Computed values

| compound | space group | functional | me* [m_0] |
|---|---|---|---|
| YTiNO2 | I212121 | HLE17 | 1.07 |